Simulation summary

compound	space group	system	method	remark	quadrupole coupling constant CQ(²⁷Al) [MHz]
alpha-Al2O3	R-3c, #167	In substituting for Al (InAl), charge +1, spin 1/2, about C1 symmetry, nucleus: Al with 6 O at 1.85 to 1.97 Å, 3.33 Å from the atom with the most spin	PBEsol on HSE06 geometries	the sign means little, as η is near 1	-1.92